Simulation summary

Q: What does PET-OMat-S (machine-learned potential) give for Mo3MnIr4 (Cmmm)?
A: The heat of formation is -0.27 eV atom⁻¹.

Q: What does HSE06 give for CuAg3Cd2Ge2S2Te6 (No. 1) (at 8 GPa) (remark: doubtful: two programs disagree under PBEsol)?
A: The minimum distance from Cd to its nearest neighbors is 2.620 Å.